Computed values

compound, space group, system, theory, remark, result
reaction SiF* + H* → HF* + Si* on Ni/Si-terminated NiSi(010) (axes b < a < c), -, -, RPBE//rev-vdW-DF2, not checked against measurements, "energy change of the surface reaction, each species adsorbed on its own 1.76 eV"
Mo(110) + (2×1)-O(3-fold hollow) at θ = 1/2, -, "aniline adsorbed, 1.12 nm² cell", transition-state theory on rev-vdW-DF2//r2SCAN+rVV10, not checked against measurements, molecular desorption activation energy from the local Arrhenius slope at 250 °C 1.09 eV; log10 of the first-order rate constant for molecular desorption in s⁻¹ at 150 °C 4.9; log10 of the first-order rate constant for molecular desorption in s⁻¹ at 250 °C 7.4; log10 of the first-order rate constant for molecular desorption in s⁻¹ at 350 °C 9.1; log10 of the first-order rate constant for molecular desorption in s⁻¹ at 450 °C 10.2
layered hexagonal (held flat) AlN with Mg on 4.17% of the cation sites and Ta on 2.08% of the cation sites, -, "stress-free, one quasi-random Al45Mg2TaN48 cell", DFT-r2SCAN, not checked against measurements, total energy difference with respect to the wurtzite phase 194.8 meV per formula unit
transition state in the aqueous cleavage of the Ge-Si bond of Ge(GeH3)2(OH)-SiH3 (a cluster model of SiGe) by water, -, "3 further explicit waters, in pure water, direct path with no adduct; at this point: Ge-O forms, Ge-Si breaks and H transfer", B3LYP-D4/C-PCM, -, "Ge–Si(leaving group) distance 3.328 Å; magnitude of the imaginary wavenumber 91 cm^-1; r(Ge–O, forming) 1.959 Å; bond angle between the attacking and departing groups 72 degrees"
the aqueous equilibrium [Pb(H2O)6]²⁺ + C2H4O7P2⁴⁻ ⇌ [Pb(C2H4O7P2)(H2O)]²⁻ + 5 H2O, -, "ligand, in any protonation state: 1-hydroxyethane-1,1-diphosphonate", r2SCAN-D4/SMD//B3LYP-D4 with 12 explicit outer waters, the same calculation in ωB97M-V/SMD missed its lab check; the method's mean absolute error on like measurements is 1.9 log units, binding constant expressed as log10 K at 25 °C 17.9
amorphous SiO2 film surface with an areal OH density of 4.1/nm², -, "reaction Mo(CO)6 → Mo(CO)5* + CO at a full inhibitor layer of butyltrihydroxysilane (bound by Si(nBu)(OH)3 + H* → SiC4H11O2* + H2O; 2.8 per nm²), less one molecule per cell,, 1.45 nm² cell", r2SCAN+rVV10, not checked against measurements; one patch of a glass that a learned potential made; the slab has a lower form, "reaction energy before product desorption, relative to the separated reactants 0.35 eV"
step in which adsorbed CH3C(C)C(C)CH2 and adsorbed O react to give adsorbed CH2C(C)C(C)CH2 and adsorbed OH on Ru(10-15), -, -, RPBE//rev-vdW-DF2, not checked against measurements, "energy change of the surface reaction, each species adsorbed on its own 0.44 eV"
GaAs, "F-43m, cubic", "under a constant hydrostatic tension of 2 GPa, in tension along [111], other stresses relaxed, stress and strain counted from the hydrostatic state", DFT-r2SCAN, -, "lowest phonon frequency at 12.5% tensile strain (small-supercell wavevectors, translational modes excluded, negative if imaginary) 2.06 THz"
a-GaZnO (Ga:Zn = 2:1), -, "O atom (bonded to 1 Ga and 2 Zn; to 1 Ga and 3 Zn without the defect; 2.98 Å from the defect) at interstitial H (charge -1; as a hydroxyl; nearest metals Zn at 2.4 Å, Zn at 2.5 Å, Zn at 2.6 Å, Zn at 2.8 Å and Ga at 2.8 Å)", HSE06 on r2SCAN geometries, "such values missed their lab check; a learned potential made the glass; metals trap two of the electrons, and in HSE06 such forms are almost never as stable as charge +1; includes a lasting rearrangement of the glass", electric quadrupole coupling constant C_Q of the O-17 nucleus 4.90 MHz
a-GaZnO (Ga:Zn = 1:5), -, "Ga atom (neighbours O at 1.84, 1.85 and 1.89 Å; nearest metal Zn at 2.93 Å; 1.84 Å from the defect) with the most spin in its sphere at an O vacancy (charge +1; the missing O was bonded to 1 Ga and 2 Zn; nearest metals Ga at 1.8 Å, Zn at 2.0 Å, Zn at 2.7 Å, Zn at 2.8 Å and Zn at 2.8 Å)", LAK on r2SCAN geometries, a learned potential made the glass; this form is never the stable one in HSE06, s contribution to the local spin moment in the PAW sphere 0.097 electrons; p-electron spin moment of the atom within its PAW sphere 0.096 electrons; d-projected spin population within the atomic PAW sphere 0.006 electrons
Ge, "Fd-3m, cubic", "under a constant hydrostatic pressure of 8 GPa, in tension along [100], other stresses relaxed, stress and strain counted from the hydrostatic state", DFT-r2SCAN, past the first instability in r2SCAN, enthalpy change ΔH at a tensile strain of 22.5% 351.3 meV atom⁻¹; enthalpy change ΔH at a tensile strain of 23.5% 377.4 meV atom⁻¹; enthalpy change ΔH at a tensile strain of 25% 416.2 meV atom⁻¹; enthalpy change ΔH at a tensile strain of 27.5% 477.4 meV atom⁻¹
β-Si3N4(0001) with 6.0 OH/nm² and 6.0 NH/nm², -, "reaction [C4H12NSi]* + Ru(tmm)(CO)3 → [C4H12NSi]Ru(tmm)(CO)2* + CO (Ru(tmm)(CO)3 = tricarbonyl(trimethylenemethane)ruthenium) at a full inhibitor layer of bis(dimethylamino)dimethylsilane (bound by SiMe2(NMe2)2 + H* → SiC4H12N* + C2H7N; 2.0 per nm²), less one molecule per cell,, 1.50 nm² cell", r2SCAN+rVV10, not checked against measurements; the slab has a lower form, "reaction energy before product desorption, relative to the separated reactants 1.03 eV; reaction energy to the fully separated products, referenced to the separated reactants 1.04 eV"
vitreous MgSiO3, -, "reaction Si-O + HF → Si-F + H-O of one molecule with one Si-O bond, at one 1.59 Å bond picked for a low transition state, with the attacked Si bonded to 4 O, and the leaving O to 1 Si and 2 Mg at angles of 90° and 135° to the bond, at the transition state", r2SCAN+rVV10, a learned potential made the glass; other bonds change too; the highest of 2 saddles; the attacked bond doesn't fully break, q_Bader(attacked Si) 3.22 e; AIM charge on the departing oxygen atom -1.53 e; partial charge (Bader) on the molecule's F -0.85 e; partial charge (Bader) on the transferred H 0.67 e
isolated neutral Ge–Pt atom pair, -, "lowest electronic state found, spin-unrestricted", scalar-relativistic Hartree-Fock, unlike r2SCAN's, Nα − Nβ at R = 1.2 Å 2
TaC, "Fm-3m, cubic", "molybdenum atoms randomly occupying tantalum lattice sites, 2.9 per 100 lattice sites, or 6% of the Ta sites", DFT-PBEsol, -, "root-mean-square displacement of atoms from their ideal lattice positions 0.02 Å; largest principal strain against the perfect crystal at equal volume (in any cell, uncertain by up to 2 points) 0.2 %"
gas-phase dissociative ionization e⁻ + Nb(NtBu)Cl3 → NbCl3⁺ + NtBu + 2 e⁻, -, -, r2SCAN-D4//ωB97X-D3(BJ), not checked against measurements, thermochemical threshold Eth(0 K) 13.44 eV
isolated neutral Sr–W atom pair, -, "lowest electronic state found, relative to the separate atoms", scalar-relativistic ωB97M-V, "not checked against measurements; lacks spin-orbit coupling, which matters here", pair potential V(r) at r = 1.8 Å 6.880 eV; pair potential V(r) at r = 2 Å 3.181 eV; pair potential V(r) at r = 2.2 Å 1.497 eV; pair potential V(r) at r = 2.4 Å 0.475 eV; pair potential V(r) at r = 2.6 Å -0.364 eV; pair potential V(r) at r = 2.8 Å -0.796 eV
"HfO2 (polar orthorhombic, No. 29) doped with Lu and Ta on 12.5% and 12.5% of the cation sites respectively", -, "stress-free, one quasi-random Hf24Lu4Ta4O64 cell, uniform polarization reversal with oxygen crossing the cation planes, through Pbcm", r2SCAN+rVV10, this method missed its lab check; real films switch at far lower fields, "theoretical intrinsic coercivity from the steepest slope of the polarization-reversal path, forward 17.8 MV/cm; intrinsic coercive field from max. dE/dP along the path, backward switching 18.3 MV/cm"
the gas-phase dissociation Ni(CO)(N2) → Ni(N2) + CO, -, -, CCSD(T)//ωB97X-D3(BJ), not checked against measurements; some of this molecule's thresholds have a large triples correction, dissociation energy at 0 K 2.24 eV
clean α-Al2O3(0001) surface, -, "surface Al atom (bonded to 3 O, and to F of the adsorbate; 0.4 Å above the adsorbate-free surface's top heavy atom; one of 2 alike) beside reacted NF3 (split into NO (with O from the slab, with no bond to the surface) and 3 × F (on Al)), coverage 0.73 per nm²", PBEsol ΔSCF on r2SCAN+rVV10 geometries, "its lab check passed, but had no case like this; its calibration, in a metal, may not carry over; other products may be lower", Al 2p3/2 XPS peak position on a binding-energy scale zeroed at the adsorbate-free surface's vacuum level and calibrated with one measured line 78.07 eV
Si(110) covered with hydrogen except at the reacting site, -, "band of the wag of SiH2 bonded to Cl and Si (one mode per cell) at the reacting site after the step SiH2Cl2(g) → SiH2Cl* + Cl* (at two bonded surface atoms (bare Si and bare Si)), 1.3 nm² cell", DFT-PBEsol, "not checked against measurements; the product may have lower forms; rough, from few k-points", in-plane IR intensity per cell (x + y) 28 km/mol
"amorphous MoO3 with 4.1 OH per nm² (a model of molybdenum's native oxide), carrying the product of Mo(CO)6 → Mo(CO)5* + CO", -, "reaction Mo(CO)5* + H2 → Mo(CO)5(H2) (which leaves the surface), 1.46 nm² cell", r2SCAN+rVV10, "not checked against measurements; from a constrained structure, not a true saddle; one patch of a glass that a learned potential made; the precursor's own reaction is doubtful", activation energy from the adsorbed state 0.60 eV; transition-state energy relative to the separated reactants 0.48 eV
hexagonal La2O3, -, "Zn atom occupying a La lattice site (Zn_La), with the pure elements as reservoirs", r2SCAN with HSE06 band edges, not checked against measurements, formation energy with the Fermi level at midgap 5.84 eV; favoured charge state with the Fermi energy at the middle of the band gap -1 e
cleavage of the Si–Si bond in the Si cluster model Si(SiH3)2(OH)-SiH3 by aqueous H2F3⁻, -, "3 further explicit waters, etchant at 1 mol/L, associative path", r2SCAN-D4/SMD//B3LYP-D4, this method missed its lab check, "ΔG of the reactant complex vs. separated reactants (25 °C) 9.7 kJ/mol; free energy of TS1 with respect to the isolated reactants at 25 °C (Si–F formation with 2 H transfers) 49.1 kJ/mol; ΔG of the first intermediate (adduct) vs. separated reactants at 25 °C 44.4 kJ/mol; free energy of the second transition state (Si–Si bond breaking with hydrogen transfer) with respect to the isolated reactants at 25 °C 75.9 kJ/mol; G(INT2) − G(separated reactants) at 25 °C (bond broken, new group on the center) 60.9 kJ/mol; Gibbs free energy change from the separated reactants to the product complex at 25 °C -70.3 kJ/mol"
w-AlN, -, "O–vacancy defect pair (O_N–V_N), charge -1, spin 1/2, about Cs symmetry, nucleus: O with 3 Al at 1.81 to 1.89 Å, part of the defect, 2.54 Å from the atom with the most spin", r2SCAN on HSE06 geometries, -, e²qQ/h for ¹⁷O 2.59 MHz; spin-up minus spin-down electron count in the atom's Voronoi cell 0.017 electrons
"amorphous multicomponent oxide with In, Ga and Zn cations in a mole ratio of 2:3:1", -, "O atom (bonded to 2 In, 1 Ga and 1 Zn; 3.21 Å from the defect) at an O vacancy holding one H (charge -1; as H on metal; the missing O was bonded to 1 In and 2 Ga; nearest metals Ga at 2.0 Å, In at 2.1 Å, Ga at 2.2 Å, Ga at 2.6 Å and Ga at 3.4 Å)", DFT-r2SCAN, "not checked against measurements; a learned potential made the glass; it may ionize in a larger cell; metals trap two of the electrons, and in HSE06 such forms are almost never as stable as charge +1; without the cell's charged background, about 0.2 eV higher per unit of positive charge; with the core hole its sign may differ", O 1s XPS binding energy shift (initial-state approximation) referenced to the mean of all O sites in the defect-free film 0.30 eV; initial-state O 1s core-level shift (CLS) from the same atom's binding energy in the pristine structure -0.25 eV
"amorphous multicomponent oxide with In, Ga and Zn cations in a mole ratio of 1:4:1", -, "O atom (bonded to 2 In and 1 Ga; 3.24 Å from the defect) at an O vacancy (charge +2; the missing O was bonded to 1 In and 2 Ga; nearest metals Ga at 2.6 Å, In at 2.7 Å, Ga at 3.1 Å, Ga at 3.3 Å and Zn at 3.4 Å)", DFT-r2SCAN, "not checked against measurements; a learned potential made the glass; includes a lasting rearrangement of the glass; without the cell's charged background, about 0.2 eV higher per unit of positive charge; with the core hole its sign may differ", O 1s XPS binding energy shift (initial-state approximation) referenced to the mean of all O sites in the defect-free film 0.21 eV; initial-state O 1s core-level shift (CLS) from the same atom's binding energy in the pristine structure 0.09 eV
N occupying the oxygen site in a-InGaZnO4, -, "at an O site originally bonded to Ga at 1.83 Å, Ga at 1.85 Å, Zn at 1.96 Å", HISS, "a learned potential made the glass; not checked against measurements, and a related check on crystals missed; one site in one model", transition level (+1/−1) below Ec 1.33 eV; transition level (+1/−1) above Ev 2.12 eV
gas-phase reaction Co(triaz)2 → Co(triaz) + triaz, -, "triaz: 1,3-diisopropyltriazenido", PBE0-D3(BJ), a ground state's spin is unsure, reactant Co-N distance to the leaving group 2.014 Å; cumulative Wiberg-Mayer bond order of the leaving ligand to the remaining fragment 0.73; net Bader charge on the leaving group in the reactant -0.61 e; electronic bond dissociation energy without fragment relaxation 412 kJ/mol
wurtzite CdSe, -, Cl interstitial defect (Cl_i), r2SCAN+rVV10, -, "net atomic charge of Cl from Bader analysis, defect charge state -1 -0.72 e"
bare MgO(100) surface, -, "recoil ejection of O from the surface, kick 25° from the outward normal at a random open azimuth to the O atom, which has 5 O-Mg bonds to the surface and is outermost, 1.41 nm² cell at 0 K", DFT-r2SCAN, not checked against measurements, energy required to fully detach neutral O without re-optimisation of any atomic positions 9.51 eV
the fcc Cu(111) / fcc Rh(111) junction, -, "the lowest in energy of 3 small samples, listed from the bottom up, matched at 13:12 surface cells, strained by up to 1.1%, each crystal's close-packed rows turned from the last one's by 16°, with about 25% of the atoms exchanged at random between the two interfacial planes", DFT-r2SCAN, "this method missed its lab check; the mixing is imposed, and needn't be stable; it has moments that may be an artifact", "work of adhesion Wad of the Cu (lower)/Rh (upper) interface, including the energy of unmixing 3.15 J/m²"